{"formula": "Pt3Ni7", "sg": "Amm2, #38", "xc": "r2SCAN meta-GGA", "density [g/cm³]": 13.62, "mean distance to the nearest neighbour [Å]": 2.522, "lattice constant a [Å]": 3.644, "lattice constant b [Å]": 3.643, "lattice constant c [Å]": 18.30, "mean distance from the Ni site to its 12 nearest neighbours [Å]": 2.567}